[r2SCAN] BLaNNi (P4/nmm): interband ε2 at 3 eV = 8.9, interband ε2 at 5 eV = 4.8